Computed values

Formula & Symmetry & Case & Theory & Remark & Result \\
\hline
amorphous indium gallium zinc oxide with an atomic ratio of In:Ga:Zn = 1:3:6 & - & Zn atom (bonded to 4 O at 1.92 to 2.00 Å), defect-free, quenched sample 4 & r2SCAN with semicore states & such values missed their lab check; a learned potential made the glass & ⁶⁷Zn quadrupolar coupling constant C_Q 13.6 MHz \\
a-InGaZnO4 (cooling rate 3 K/ps) & - & In atom (bonded to 6 O; to 5 O without the defect; 3.60 Å from the defect) at interstitial H (charge -1; as a hydroxyl; nearest metals Zn at 2.5 Å, Zn at 2.6 Å, Ga at 2.7 Å, Zn at 2.8 Å and Ga at 3.2 Å) & r2SCAN meta-GGA & such values missed their lab check, which had only other elements; a learned potential made the glass; metals trap two of the electrons, and in HSE06 such forms are almost never as stable as charge +1; includes a lasting rearrangement of the glass & C_Q (e²qQ/h) of ¹¹⁵In -148 MHz; asymmetry parameter of the nuclear quadrupole interaction 0.39 \\
monoclinic hafnium oxide & - & La–vacancy defect pair (La_Hf–V_O), on the O site with 3 Hf neighbours at a mean 2.08 Å, net spin 0 μB at charge +1 and 1 μB at charge 0 & DD-r2SCAN & such values missed their lab check & emission bandwidth at 0 K for electron capture by a center of charge +1 0.52 eV \\
zinc-blende GaP & F-43m & P on Ga's site, charge +2, atom: P with 4 P at 2.24 Å, part of the defect & r2SCAN ΔSCF & such values missed their lab check, which had only other elements; less sure, as charge may have moved towards the hole & P 2p binding energy shift with respect to the pristine bulk 3.59 eV; final-state contribution to the P 2p core-level shift relative to the perfect crystal -0.04 eV \\